{"compound": "α-cristobalite SiO2(101) with 4.9 single silanols per nm²", "system": "Cl atom (in C2H5Cl3Mo; bonded to Mo; one of 2 alike) of the adsorbed product of the step O-MoCl4* + BEt3 → O-MoEtCl3* + BEt2Cl (earlier: MoCl5 binds at O-H and loses Cl as HCl), coverage 0.61 per nm²", "method": "PBEsol ΔSCF on r2SCAN+rVV10 geometries", "remark": "not checked against measurements; the product may have lower forms", "EB(Cl 2p3/2) − EB(Cl 2p3/2, Cl bonded to H in HCl gas) [eV]": -2.59}